Calculated properties

We ran transition-state theory on HSE06-D3(BJ)//r²SCAN+rVV10 on the reaction B-O-H* + TiCl4 → B-O-TiCl3* + HCl (next cycle's ligand exchange; following O-H* + BCl3 → O-BCl2* + HCl and then O-BCl2* + H2O → O-BCl(OH)* + HCl and then O-BCl(OH)* + H2O → O-B(OH)2* + HCl; the grafted B is bonded to one O of the surface) on (101)-oriented alpha-cristobalite SiO2 with a silanol number of 4.9 OH/nm2 (all single silanols) (in-plane supercell area of 1.63 nm²) (remark: r2SCAN+rVV10 missed its lab check on barriers) and found that its log10 of the rate of crossing the barrier in s⁻¹ (from the gas at 1 Torr, per free site, 100 °C) is -1.2, its log10 of the rate of crossing the barrier in s⁻¹ (from the gas at 1 Torr, per free site, 200 °C) is -0.8, its log10 of the rate of crossing the barrier in s⁻¹ (from the gas at 1 Torr, per free site, 300 °C) is -0.5, its log10 of the rate of crossing the barrier in s⁻¹ (from the gas at 1 Torr, per free site, 400 °C) is -0.3, its log10 of the rate constant of crossing the barrier in s⁻¹ (from the adsorbed state, 100 °C) is 2.8 and its log10 of the rate constant of crossing the barrier in s⁻¹ (from the adsorbed state, 200 °C) is 5.0.